We ran r2SCAN+rVV10 with HSE06 band edges on fcc aluminum(100)/scheelite calcium tungstate (001), fit 2 (remark: this method failed a lab check: a barrier's change between two metals on one substrate) and found that its φ_Bn is 0.552 eV and its φ_Bp is 5.03 eV. We ran r2SCAN+rVV10 with HSE06 band edges on hexagonal palladium monotelluride (10-10)/cubic zinc gallate (110) (remark: this method failed a lab check: a barrier's change between two metals on one substrate) and found that its φ_Bn is 1.55 eV and its φ_Bp is 2.87 eV. When 1L-InSe/magnesium(0001) is calculated with r2SCAN+rVV10 with HSE06 band edges (remark: the sheet didn't stay whole; this method failed a lab check: a barrier's change between two contacts, against spectra), the φ_Bn is 0.351 eV and the φ_Bp is 2.06 eV. When Fm-3m LaBi(100) on P63mc CdBr2(0001) [4H polytype] is calculated with r2SCAN+rVV10 with HSE06 band edges (remark: this method failed a lab check: a barrier's change between two metals on one substrate), the φ_Bn is 0.0346 eV and the φ_Bp is 3.85 eV. When Y on SiGe(110) is calculated with r2SCAN with HSE06 band edges, the φ_Bn is 0.508 eV and the φ_Bp is 0.527 eV. When anti-ThCr2Si2-type La2BiO2(101)/tetragonal Ga2AsP(001) [zincblende (100)] is calculated with r2SCAN+rVV10 with HSE06 band edges (remark: this method failed a lab check: a barrier's change between two metals on one substrate), the φ_Bn is 1.03 eV and the φ_Bp is 0.728 eV. We ran r2SCAN with HSE06 band edges on IrSi on Si(111) and found that its φ_Bn is 0.760 eV and its φ_Bp is 0.359 eV. Experimentally, IrSi on Si has a Schottky barrier for electrons of 0.93 eV (n-type Si) and a Schottky barrier for holes of 0.13 eV (p-type). When the interface between hafnium(0001) and baddeleyite-structured hafnium oxide (001) is calculated with r2SCAN+rVV10 with HSE06 band edges, the φ_Bn is 1.15 eV. In experiments on Hf on HfO2, the Schottky barrier for electrons is 2.15 eV (passive film grown on the metal, in electrolyte, internal photoemission).